Computed values

PBE0@PBE predicts that sodalite-type Cd₄Al₆O₁₂S has a calculated minimum direct band gap of 5.099 eV.
MACE-MPA-0 (machine-learned potential) predicts that GaBP₂ in #160 (uniaxial [0001] strain of -1%) has a frequency of the lowest Γ-point optical mode (negative values denote imaginary frequencies) of 117.2 cm^-1.
PBE predicts that Mo₉PtNiCu in #99 (+1.6% (001) biaxial strain) has a calculated electronic band gap of 0.00 eV.
r²SCAN+rVV10 gives BaPb₂Sn₃O₉ in #123 (uniaxial [110] strain of +1.5%) an electron effective mass of 0.25 m_e.
PBE predicts that Hg2Cd in I4/mmm (on the lattice of Hf2Cd) has a calculated electronic band gap of 0.00 eV.
PET-MAD-S 1.6+D3(BJ) (machine-learned potential) gives Ba₂TiSnO₆ in #123 (-2.25% biaxial (110) strain at constant perpendicular cell length) a total energy per atom referenced to zero strain of 18.47 meV atom⁻¹ and a ⟨σ∥⟩ (tension positive) of -10.42 GPa.
r2SCAN gives LiNbS₃ in #161 (-4.5% (0001) biaxial strain) a directionally averaged hole effective mass (harmonic mean) of 0.616 m_e, a total energy per atom referenced to zero strain of 25.36 meV atom⁻¹ and a ⟨σ∥⟩ (tension positive) of -4.856 GPa.
RPBE predicts that a 2D slab of Mo₂SSe₃ (+4% uniaxial strain along the shortest lattice vector, other dimensions fixed) (remark: doubtful) has a conduction band minimum below the vacuum level of 4.07 eV.